Calculated properties

We ran r2SCAN+rVV10 on a parallel bilayer of H-WTe2 on SnS2 sliding from AbC AbA to AbC BcB stacking (sites lettered from the bottom, anions in capitals, strained to a common lattice) (remark: not checked against measurements; rough, as the gap is nearly or fully closed) and found that its change in the electrostatic potential rise from the vacuum below to the vacuum above is 34.3 mV, its switchable 2D polarization (half the absolute change in out-of-plane dipole moment per unit area) is 0.152 pC/m, its interlayer binding energy (in AbC BcB stacking) is 19.08 meV/Å², its sliding barrier (out of AbC BcB stacking) is 24.28 meV per unit cell, its sliding barrier per area (out of AbC BcB stacking) is 2.170 meV/Å² and its sliding barrier (out of AbC AbA stacking) is 11.44 meV per unit cell.
When PtSSe on ZrS2 with the S plane at the interface (S-Pt-Se upward), sliding from AbC AbC to AbC BcA stacking (sites lettered from the bottom, anions in capitals, strained to a common lattice) is calculated with HSE06-D3(BJ) on r2SCAN+rVV10 geometries (remark: not checked against measurements), the change in the electrostatic potential rise from the vacuum below to the vacuum above is 90.5 mV and the switchable 2D polarization (half the absolute change in out-of-plane dipole moment per unit area) is 0.401 pC/m.
When a bilayer of GaSe-type Ga2SSe (Se-Ga-Ga-S from the bottom) on SnS2 sliding from AbC AbbA to AbC BccB stacking (sites lettered from the bottom, anions in capitals, strained to a common lattice) is calculated with HSE06-D3(BJ) on r2SCAN+rVV10 geometries (remark: not checked against measurements), the change in the electrostatic potential rise from the vacuum below to the vacuum above is 12.3 mV and the switchable 2D polarization (half the absolute change in out-of-plane dipole moment per unit area) is 0.054 pC/m.